Q: What does DFT-LDA give for the (010) surface of GeSi2N4 (P21/m) (7.4 Å film)?
A: The calculated lowest direct band-gap energy E_dir is 0.959 eV.